rhodium (Rh), (311) facet, 12.5 Å slab by DFT (PBE) (remark: doubtful: it includes the strain energy of another functional's geometry) -> surface energy σ 2.6 J/m²
cubic Fe4Co3Pd in Im-3m, #229 by DFT (PBEsol) -> density of states within about 0.4 eV of the Fermi energy 0.932 states/eV per atom, spin polarization near the Fermi level -67.00 %, largest local magnetic moment (spin contribution) 2.819 μ_B
Zn5Se2Te3 in R3m, (11-20) surface, 4.2 Å film by PET-MAD-S 1.6+D3(BJ) (machine-learned potential) -> surface energy σ 0.4 J/m²
Ga3AlP4 in Pmm2, neutral Al-on-P antisite (next to 4 Ga), 32-atom cell, from the pure elements by PBE+D3(BJ) (remark: doubtful: it includes the strain energy of another functional's geometry) -> energy of formation 3.4 eV
trigonal InGaSb2 in P3m1, #156, Se_Sb defect (next to 3 Ga and 1 In), 12.5% Se-doped by DFT (PBEsol) -> lattice parameter along the a axis 4.469 Å, lattice parameter c 7.254 Å, mean dopant–neighbour distance over the 4 closest atoms 2.687 Å, volumetric strain based on volume per atom -0.691 %
orthorhombic Re2MoO9 in Cmmm, #65, F_O defect (site 3 of 4), 11.1% F-doped by DFT (PBEsol) (remark: doubtful) -> density of states within about 0.4 eV of the Fermi energy 0.387 states/eV per atom
tetragonal In3As2Sb in I-4m2, #119, neutral V_As defect, 30-atom simulation cell, with respect to the elemental phases by PET-OMAD-S (machine-learned potential) -> energy of formation 2.3 eV
orthorhombic TaNb3As2P2 in Pmm2, #25 by DFT (LDA) -> density of states within about 0.4 eV of the Fermi energy 0.274 states/eV per atom
orthorhombic hafnium titanate (HfTiO4) in Pmc21, #26, (110) facet, 10.7 Å slab by LDA+U -> IP 7.5 eV
tetragonal Hf2ZrTiO8 in I-4, #82 by SevenNet-0+D3(BJ) (machine-learned potential) -> ΔEf -3.4 eV/atom
FeC2N2S2 in C2/m, sheet, 2 layers by DFT (PBEsol) -> magnetization M 0.6 μB per atom
trigonal titanium dioxide (TiO2) in P3121, #152, Nb_Ti defect, site fraction 1/9 by DFT (PBE) (remark: doubtful: it includes the strain energy of another functional's geometry) -> ΔE_sub 2.1 eV